First-principles data

When a 2D slab of Ge2MoO6Si is calculated with MACE-MPA-0 (machine-learned potential) (remark: doubtful: the cell and its end members may not have kept one structure), the E_mix (reference: GeMoO3 and GeSiO3 sheets of the same type) is 42.87 meV/atom.